Calculated properties

| Formula | Symmetry | Case | Method | Calculated smallest direct gap [eV] |
|---|---|---|---|---|
| N2 Si1 Zn1 | R-3m, no. 166 | +2.4% [0001] uniaxial strain | HSE06@PBE | 4.222 |
| S2 Zr1 | P63mc, no. 186 | (0001)-plane biaxial strain: -1.5% | RS-DDH | 2.357 |
| Br1 Pb1 Te1 Tl1 | R3m, no. 160 | - | DSH | 1.540 |
| Ca1 O6 Se1 Zn2 | R-3, no. 148 | lattice parameters set to CaZn2TeO6 values | DFT-HSE06 | 3.683 |